orthorhombic In1 Po1 Rb1(001) (Cmcm, no. 63) (11.0 Å slab) was studied in HSE06 hybrid DFT, where its theoretical smallest direct gap equals 1.123 eV.